Within r2SCAN, Si substituting for Ti at the (131) twin boundary in C54 TiSi2 (substituting on the most open Ti site, one antisite atom per 0.73 nm², with a the shortest axis and c the longest) (remark: not checked against measurements) is found to have an E_seg vs. substitutional solute in bulk TiSi2 (E_seg < 0: segregation favored) of -1.11 eV.